DFT results

| crystal | system | method | remark | result |
|---|---|---|---|---|
| low-cristobalite SiO₂(101) carrying 4.9 single (Q³) SiOH groups per 100 Å² | reaction O-AlMe(OiPr)* + N2H4 → O-Al(OiPr)(NHNH2)* + CH4 (co-reactant's ligand exchange; following O-H* + AlMe2(OiPr) → O-AlMe(OiPr)* + CH4; the grafted Al is bonded to one O and one OH of the surface), cell area 1.63 nm² | transition-state theory on HSE06-D3(BJ)//r2SCAN+rVV10 | r2SCAN+rVV10 missed its lab check on barriers | log10 of the rate constant of crossing the barrier in s⁻¹ (from the adsorbed state, 400 °C) 2.2 |
| bare HfO₂(1̄11) (monoclinic) | reaction NH3 → NH2* + H* (dissociative adsorption), cell area 1.31 nm² | transition-state theory on HSE06-D3(BJ)//r2SCAN+rVV10 | r2SCAN+rVV10 missed its lab check on barriers | log10 of the rate constant of crossing the barrier in s⁻¹ (from the adsorbed state, 100 °C) 4.8; log10 of the rate constant of crossing the barrier in s⁻¹ (from the adsorbed state, 200 °C) 6.3; log10 of the rate constant of crossing the barrier in s⁻¹ (from the adsorbed state, 300 °C) 7.3; log10 of the rate constant of crossing the barrier in s⁻¹ (from the adsorbed state, 400 °C) 8.1 |
| β-Si₃N₄(101̄0) with surface group densities of 4.5 nm⁻² for NH₂ and 4.5 nm⁻² for NH | etch step (*N)2SiF2 + HF(g) + H2O(g) → (*N)SiF3 + *NH + H2O(g) (HF breaking the Si-N back bond, with H2O as the proton's relay; once the site has reacted with 1 HF), cell area 1.32 nm² | transition-state theory on HSE06-D3(BJ)//r2SCAN+rVV10 with a ωB97M-V cluster correction | r2SCAN+rVV10 missed its lab check on barriers; a lower path may exist | log10 of the rate constant of crossing the barrier in s⁻¹ (from the adsorbed state, 25 °C) -24.0; log10 of the rate constant of crossing the barrier in s⁻¹ (from the adsorbed state, 250 °C) -8.2; log10 of the rate constant of crossing the barrier in s⁻¹ (from the adsorbed state, 600 °C) 0.2 |
| otherwise H-covered Si(110) | reaction CH3* + H* → CH4(g) (recombinative desorption) at two top atoms that face each other across a trough (Si-CH3 and Si-H), 1.25 nm² cell | transition-state theory on HSE06-D3(BJ)//r2SCAN+rVV10 with a ωB97M-V cluster correction | r2SCAN+rVV10 missed its lab check on barriers | log10 of the rate constant of crossing the barrier in s⁻¹ (from the start of the path, 400 °C) -10.5; log10 of the rate constant of crossing the barrier in s⁻¹ (from the start of the path, 600 °C) -5.1; log10 of the rate constant of crossing the barrier in s⁻¹ (from the start of the path, 800 °C) -1.6; log10 of the rate constant of crossing the barrier in s⁻¹ (from the start of the path, 1000 °C) 0.7 |